DFT results

Crystal & Symmetry & Case & Method & Remark & Result \\
\hline
Mo$_{5}$TaW & I4mm & - & r²SCAN+D3(BJ) & - & N(E) within ~0.4 eV of E$_{F}$ 0.448 states/eV per atom \\
Mg$_{3}$SnZn$_{2}$ & P4/mmm & (110) surface plane, 4.7 Å thick & DFT-HSE06 & doubtful: it includes the strain energy of another functional's geometry & surface energy σ 0.6 J/m2 \\
Nb2C & P-3m1 & Ag substituting for Nb, 1 in 18 & DFT-r2SCAN & - & energy of substitution 3.1 eV \\
ordered Sc$_{0.5}$In$_{0.5}$N & P4mm & neutral indium vacancy (VIn) (site 1 of 3), 48-site supercell & vdW-DF2 & doubtful & net spin magnetisation per cell 1.095 μB \\
zinc metasilicate & R32 & neutral silicon vacancy (VSi), supercell size: 40 atoms, reference: pure elements & DFT-PBEsol & doubtful & E$_{f}$ 11.3 eV \\
cobalt distannide & I4/mcm & (101) surface plane, 4.1 Å thick & vdW-DF-C09 & - & work function φ 4.3 eV \\
delta-titanium hydride & Fm$\bar{3}$m & (111) surface plane, 15.2 Å thick & DFT (LDA) & doubtful: it includes the strain energy of another functional's geometry & surface energy σ 1.8 J/m2 \\
IrSc$_{2}$ & Fd$\bar{3}$m & titanium-on-scandium substitution (TiSc) (6-fold site), 1 in every 16 substituted & TM & - & N(E) within ~0.4 eV of E$_{F}$ 0.829 states/eV per atom \\
AuCaLaZn & F$\bar{4}$3m & - & DFT-HSE06 & - & N(E) within ~0.2 eV of E$_{F}$ 0.581 states/eV per atom; mean magnitude of the group velocity on the Fermi surface 4.764 10⁵ m/s \\
HfTaS3Se & - & sheet & DFT-r2SCAN & - & lattice constant a 3.527 Å; length of lattice vector b 6.145 Å; distance between the outermost atomic planes 3.105 Å \\
HfTi2Zn3 & P4/mmm & - & PET-OMat-S (machine-learned potential) & - & bulk modulus B$_{0}$ 112 GPa \\
AsBaCu & P2$_{1}$3 & (001) surface plane, 16.5 Å thick & AM05 & - & VBM depth below vacuum 2.5 eV \\
Na2CdGeSe4 & I-4 & Ga substituting for Ge, 1 in 4 & DFT-PBEsol & - & energy of substitution 0.4 eV \\
strontium zirconate & C2/c & (001) surface plane, 11.1 Å thick & DFT-HSE06 & - & surface energy σ 1.0 J/m2 \\
NiC$_{4}$N$_{2}$H$_{8}$O$_{4}$ & C2/m & two-dimensional structure, 1L & r²SCAN+rVV10 & - & distance between the outermost atomic planes 2.688 Å; lattice constant a 5.338 Å; length of lattice vector b 7.598 Å \\
Cd2HgO3 & Imm2 & (010) surface, 10.8 Å film & DFT-PBEsol & - & VBM depth below vacuum 5.8 eV \\